compound	space group	system	method	remark	result
InPt<sub>2</sub>Ti<sub>2</sub>(1 0 0) surface	No. 127	3.7 Å film	r2SCAN+SOC	-	surface energy per unit area 1.9 J/m²
GaYZn<sub>2</sub>	No. 194	-	PET-OMat-S (machine-learned potential)	-	frequency of the lowest Γ-point optical mode (negative values denote imaginary frequencies) 74.02 1/cm
Sn5Te6	C2/m	(110) surface, 18.6 Å film	WC	-	DOS within ~0.2 eV of E<sub>F</sub> 0.556 states/eV per atom
wolframite-type O<sub>4</sub>ScTa	-	-	LAK	doubtful: it includes the strain energy of another functional's geometry	formation energy per atom -3.6 eV/atom
Zr2N2O	I4/mmm	-	SevenNet-l3i5+D3(BJ) (machine-learned potential)	-	average volume per atom 18 Å³/atom
CrB-type BTa	-	substitutional cadmium on the tantalum site, 1 in 14	r²SCAN	-	DOS within ~0.4 eV of E<sub>F</sub> 0.224 states/eV per atom
MnPtPdNi5	P4/mmm	-	PBEsol+DMFT	-	largest lasting magnetic moment of any d shell in the paramagnetic regime 3.699 Bohr magnetons; highest instantaneous on-site magnetic moment of the d electrons 3.836 Bohr magnetons
MoPt5Cu4	P4/mmm	(101) surface, 10.9 Å film	r²SCAN	-	E<sub>vac</sub> − E<sub>F</sub> 5.0 eV
TaNb14Mo	P4/mmm	neutral Nb vacancy (site 5 of 5), 32-atom cell	PBEsol	-	DOS within ~0.4 eV of E<sub>F</sub> 1.213 states/eV per atom
Co<sub>5</sub>Mo	No. 167	neutral cobalt antisite on the molybdenum site, 36-atom cell	N12	-	DOS within ~0.4 eV of E<sub>F</sub> 1.370 states/eV per atom; spin polarisation of the electronic states near the Fermi level -33.51 %; cell spin magnetic moment 33.1 Bohr magnetons; largest local magnetic moment (spin contribution) 1.427 Bohr magnetons
RbAg3Te2	C2/m	(110) surface, 4.3 Å film	HISS+SOC	-	calculated minimum direct energy gap 2.887 eV
MnNi2Al3	P4/mmm	Hg substituting for Al (13-fold site), 1 in 12	r2SCAN+rVV10	-	DOS within ~0.4 eV of E<sub>F</sub> 0.456 states/eV per atom; spin polarisation of the electronic states near the Fermi level -4.88 %; cell spin magnetic moment 12.52 Bohr magnetons; largest local magnetic moment (spin contribution) 3.329 Bohr magnetons
KCN<sub>4</sub>HO<sub>5</sub>	No. 9	-	DD-RSH-CAM	-	calculated widest band gap in the vicinity of the Fermi level 6.756 eV; calculated highest occupied to lowest unoccupied eigenvalue gap 6.756 eV
Pt<sub>2</sub>SnY<sub>2</sub>	No. 127	-	r²SCAN	-	average volume per atom 22 Å³/atom
CaF<sub>6</sub>In(0 0 1) surface	No. 225	17.2 Å film	HSE06	-	E<sub>vac</sub> − E<sub>F</sub> 11.1 eV
MgPd2Ga	Fm-3m	(110) surface, 4.4 Å film	PBEsol	-	surface energy per unit area 1.2 J/m²
Ga<sub>2</sub>SSe	No. 6	-	HSE06+D3(BJ)	doubtful	conduction-band effective mass 0.41 m_e
F<sub>6</sub>SrTe	No. 12	-	HSE06	-	lattice constant a 11.01 angstrom; b 6.361 angstrom; c 6.353 angstrom; mass per unit volume 3.010 g cm⁻³; mean distance to the closest neighbouring atom 2.115 angstrom; lattice angle β of the conventional cell 125.3 deg
CrF<sub>6</sub>Mg(11-20) surface	No. 149	4.8 Å film	PET-OMat-S (machine-learned potential)	-	surface energy per unit area 0.3 J/m²
CuF<sub>6</sub>NaSr	No. 149	neutral interstitial argon atom, 27-atom cell	r²SCAN	-	cell spin magnetic moment 6 Bohr magnetons; largest local magnetic moment (spin contribution) 1.233 Bohr magnetons
MgSn<sub>3</sub>	No. 139	-	AM05	-	DOS within ~0.4 eV of E<sub>F</sub> 0.499 states/eV per atom
C<sub>16</sub>Ca<sub>3</sub>Mg<sub>5</sub>	No. 69	-	LDA	doubtful: it includes the strain energy of another functional's geometry	formation energy per atom 0.4 eV/atom
Ba<sub>6</sub>InMg<sub>2</sub>(0 0 1) surface	No. 69	9.1 Å film	vdW-DF	-	E<sub>vac</sub> − E<sub>F</sub> 1.2 eV
CdSe<sub>3</sub>Zn<sub>2</sub>	No. 157	-	HSE06	-	calculated minimum direct energy gap 1.942 eV
Cl<sub>6</sub>Cs<sub>2</sub>NaTb	No. 225	-	HSE06	-	calculated highest occupied to lowest unoccupied eigenvalue gap 6.210 eV; largest local magnetic moment (spin contribution) 5.890 Bohr magnetons
Ru2CoAl3	P4/mmm	(101) surface, 13.9 Å film	LDA	-	DOS within ~0.2 eV of E<sub>F</sub> 0.804 states/eV per atom
C<sub>2</sub>Nb<sub>5</sub>(1 1 0) surface	No. 15	10.0 Å film	vdW-DF-cx	-	E<sub>vac</sub> − E<sub>F</sub> 3.6 eV
Au<sub>4</sub>FePt	No. 12	-	PBEsol	doubtful: the cell and its end members may not have kept one structure	enthalpy of mixing ΔH<sub>mix</sub> from the C2/m end members FePt<sub>5</sub> and FeAu<sub>5</sub> 18.91 meV/atom
AgCo<sub>2</sub>Zr<sub>3</sub>	No. 123	-	HSE12s	-	calculated band gap 0.0 eV
H<sub>6</sub>Mg<sub>2</sub>Sr	No. 123	-	evGW0@r2SCAN	-	calculated widest band gap in the vicinity of the Fermi level 5.115 eV; calculated highest occupied to lowest unoccupied eigenvalue gap 5.115 eV
ErCoIn5	P4/mmm	Mn substituting for Co, 1 in 4	r²SCAN	doubtful: it includes the strain energy of another functional's geometry	substitutional energy 0.1 eV
CuSb<sub>3</sub>Zr<sub>2</sub>	No. 115	substitutional tin on the antimony site (8-fold site), 1 in 12	LDA	-	DOS within ~0.4 eV of E<sub>F</sub> 0.561 states/eV per atom